optB88-vdW//r²SCAN+rVV10 run on clean cobalt (0001) surface, reaction [C4H9S]* + MoO2Cl2 → Cl* + [C4H9S]MoO2Cl at a full inhibitor layer of butanethiol (bound by BuSH → C4H9S* + ½ H2; 6.1 per nm²), surface cell area 1.47 nm² (remark: not checked against measurements) finished: E(adsorbed products) − E(separated reactants) = 0.96 eV
r²SCAN+rVV10 run on a-Si3N4 with 4.3 NH2/nm² and 4.3 NH/nm², reaction N-H* + Ru(EtCp)2 → N-Ru(EtCp)* + EtCpH (Ru(EtCp)2 = bis(ethylcyclopentadienyl)ruthenium) at a full inhibitor layer of butyltrihydroxysilane (bound by Si(nBu)(OH)3 + NH2* → SiC4H11O3* + NH3; 3.4 per nm²), less one molecule per cell,, surface cell area 1.16 nm² (remark: not checked against measurements; its edge-sharing tetrahedra may be unusually reactive; one patch of a glass that a learned potential made; the reference layer relaxed to a lower form; the separated products may be too high; the slab has a lower form) finished: overall reaction energy, separated reactants to separated products = 2.35 eV
r²SCAN+rVV10//rev-vdW-DF2 run on reaction Mo(PhEt)* + O* → Mo* + cyclo[C(CH2CH3)(O)CHCHCHCHCH]* on Mo(321), PhEt: ethylbenzene (remark: this method puts whole depositions too far uphill) finished: ΔrE for separately adsorbed species = 1.83 eV
ωB97M-V//r²SCAN+rVV10 with a CCSD(T) cluster correction run on H-saturated 4H-SiC(000-1) with single-bilayer steps, reaction Cl(g) + H* → HCl(g) (abstraction by a radical) at a surface Si atom at a step's edge, 2.62 nm² supercell (remark: not checked against measurements; a carrier lies partly on the slab's underside) finished: reaction energy ΔE, separated reactants → separated products = -0.47 eV
optB88-vdW//r²SCAN+rVV10 run on hydroxylated m-ZrO2(-111) slab carrying 4.5 bridging OH per nm², reaction [C4H8O]H* + Ru(EtCp)2 → [C4H8O]Ru(EtCp)* + EtCpH (Ru(EtCp)2 = bis(ethylcyclopentadienyl)ruthenium) at a full inhibitor layer of butanal (bound by butanal + H* → C4H9O*; 3.0 per nm²), less one molecule per cell,, surface cell area 1.33 nm² (remark: not checked against measurements; the separated products may be too high) finished: overall reaction energy, separated reactants to separated products = 1.61 eV
r²SCAN+rVV10 run on a-HfO2 with an OH site density of 6.7 sites/nm², reaction ethanedithiol → C2H5S2* + H* (by S-H scission; ethanedithiol = 1,2-ethanedithiol), surface cell area 1.19 nm² (remark: not checked against measurements; one patch of a glass that a learned potential made) finished: E(adsorbed products) − E(separated reactants) = -0.93 eV
PBE0-D3(BJ) on r²SCAN+rVV10 geometries run on B/P co-doped amorphous silica (3 B and 2 P per 14 Si, Si28B6P4O75 supercell), reaction P=O + H2O → P(OH)-OH of one molecule with one P=O bond, for one 1.46 Å P=O bond chosen for a low-energy transition state, attacked P bonded to 4 O, double-bonded O to 1 P (remark: the same calculation in r2SCAN+rVV10 missed its lab check on reaction energies; the glass is a bond-switching model; other bonds change too) finished: reaction energy ΔE referenced to the isolated molecule and the bare glass, negative if favorable = -0.04 eV
RPBE//r²SCAN+rVV10 run on clean ruthenium (0001) surface, reaction Hacac → acac* + H* (by O-H scission; Hacac = acetylacetone (enol)), surface cell area 1.01 nm² (remark: not checked against measurements) finished: ΔE_rxn (separated reactants → adsorbed products, surface annealed) = 0.02 eV
rev-vdW-DF2//r²SCAN+rVV10 run on otherwise H-passivated Si(110) surface, reaction SiCl2(g) → SiCl2* (addition to dangling bonds; the Si atom bridges the two sites) at two bonded surface atoms (bare Si and bare Si), 1.25 nm² supercell (remark: not checked against measurements) finished: E_rxn (product vs. separated reactants) = -1.97 eV
r²SCAN+rVV10//rev-vdW-DF2 run on reaction Al(dmap)Cl* → Al(dmap)* + Cl* on Al-terminated θ-CuAl2(001), dmap: 1-dimethylamino-2-propoxide (remark: this method puts whole depositions too far uphill) finished: ΔrE for separately adsorbed species = 0.44 eV
rev-vdW-DF2 run on surface reaction Mo(C6H6)(NH2)(ads) → Mo(NH2)(ads) + C6H6(ads) on Mo/N-terminated β-Mo2N(001) (remark: this method puts whole depositions too far uphill) finished: ΔrE for separately adsorbed species = -0.28 eV
optB88-vdW//rev-vdW-DF2 run on dissociation of adsorbed AlH2(Me-amd) into adsorbed AlH2 and adsorbed Me-amd on Rh(111), Me-amd: N,N'-dimethylacetamidinate (remark: this method puts whole depositions too far uphill; a bond is so stretched that an adsorbate may be little more than its pieces) finished: ΔrE for separately adsorbed species = 0.60 eV
RPBE//rev-vdW-DF2 run on splitting of adsorbed Ta(NH3)Br4 into adsorbed Ta(NH3)Br3 and one bromine adatom on the nitrogen-terminated (10-11) plane of epsilon-phase TaN (remark: this method puts whole depositions too far uphill) finished: ΔrE for separately adsorbed species = -1.11 eV
r²SCAN+rVV10 run on amorphous C96H54 (a-C:H, [H] = 36 at.%), reaction C=C + H2O → C(OH)-CH of one molecule with one C=C bond, minimum from a search over such bonds (remark: this method missed its lab check on reaction energies; the glass is a bond-switching model) finished: reaction energy ΔE referenced to the isolated molecule and the bare glass, negative if favorable = -0.93 eV
optB88-vdW//rev-vdW-DF2 run on the reaction Nb(CH3)Cl* → NbCl* + CH3* on Si-terminated NbSi2(10-12) (remark: this method puts whole depositions too far uphill) finished: ΔrE for separately adsorbed species = -0.57 eV
optB88-vdW//rev-vdW-DF2 run on surface reaction SiH3Cl(ads) → SiH2Cl(ads) + H(ads) on C49-TiSi2(021) with Si termination (lattice parameters a < c < b) (remark: not checked against measurements) finished: ΔrE for separately adsorbed species = -0.94 eV